DFT results

ScNbCo2Sb2 in Pmn2_1, (100) surface, 10.5 Å film
functional: HSE06 hybrid DFT
surface energy per unit area: 1.89 J/m2

VSn in P6/mmm, (10-10) surface, 12.5 Å film
functional: r²SCAN+SOC
remark: doubtful: it includes the strain energy of another functional's geometry
surface energy per unit area: 1.46 J/m2